With r²SCAN on HSE06 geometries, we obtain for substitutional Ag in C (space group Fd-3m) (charge +2, spin 1/2, about C3v symmetry, nucleus: C with 4 C at 1.52 to 1.55 Å, 2.25 Å from the atom with the most spin, mean of 3 alike) a net spin on the atom (in its Voronoi cell) of 0.041 electrons. With hybrid DFT (HSE06), we obtain for Sc on Al's site next to Ti on Al's site in wurtzite AlN (space group P63mc) (charge 0, spin 1/2, about Cs symmetry, nucleus: Al with 4 N at 1.88 to 1.91 Å, 2.98 Å from the atom with the most spin, mean of 2 alike) a net spin on the atom (in its Voronoi cell) of 0.003 electrons.